A surface Ru atom (bonded to 9 Ru, and to 2 C of the adsorbate; 1.0 Å below the adsorbate-free surface's top heavy atom) beside intact adsorbed hexafluorobutadiene on Ru(0001)-(2×2) with 0.25 ML of O in hcp sites (adsorbed at a surface density of 0.99 × 10¹⁴ per cm²) was studied in r²SCAN on r²SCAN+rVV10 geometries (remark: at best metastable, as a reacted form is lower; a bond of the surface opens), where its Bader charge of Ru (ground state) equals 0.08 e and its Bader charge of Ru (with the core hole, counting its charge) equals -0.23 e.
Within r²SCAN on r²SCAN+rVV10 geometries, a surface Ru atom (bonded to H, 6 Al and 4 Ru, and to C of the adsorbate; 0.2 Å above the adsorbate-free surface's top heavy atom; one of 2 alike) beside reacted CoCp2 (split into C10H8Co (on Ru) and 2 × H (on Ru)) on bare RuAl (110) substrate (adsorbed at a surface density of 1.00 × 10¹⁴ per cm²) (remark: other products may be lower) is found to have a Bader charge of Ru (ground state) of -1.26 e and a Bader charge of Ru (with the core hole, counting its charge) of -1.21 e.